| compound | system | method | remark | ECN_av(Y) | mean Y–ligand bond length [Å] | mean QTAIM charge of Y [e] | Y–Y NN distance [Å] | distance from the O vacancy to the nearest Y atom [Å] | average change in bond vectors far from the dopants [Å] |
|---|---|---|---|---|---|---|---|---|---|
| a free-standing (101) film of 6 cation layers cut from tetragonal (P42/nmc) ZrO2 | indexed on a 3.6 × 3.6 × 5.2 Å cell, bare, doped with 2 Y for Zr and 1 O vacancy per 45 Å² cell, dopants in the outermost cation layer | r2SCAN+rVV10 | not checked against measurements | 6.2 | 2.300 | 2.25 | 3.63 | 2.21 | 0.03 |
| m-HfO2 (001) slab in vacuum (P21/c, 6 cation layers) | 2×1 cell, bare, doped with 2 Y for Hf and 1 O vacancy per 53 Å² cell, dopants in the middle layers | r2SCAN+rVV10 | not checked against measurements; the doped film is only metastable | 6.3 | 2.257 | 2.23 | 4.24 | 2.03 | 0.06 |
| unsupported 6-cation-layer Hf0.5Zr0.5O2 (101) slab cleaved from the tetragonal P42/nmc phase | indexed on a 3.6 × 3.6 × 5.2 Å cell, Hf and Zr in alternate planes, bare, doped with 2 Y for Hf and 1 O vacancy per 45 Å² cell, dopants in the second cation layer | r2SCAN+rVV10 | not checked against measurements | 7.6 | 2.322 | 2.26 | 3.62 | 4.03 | 0.04 |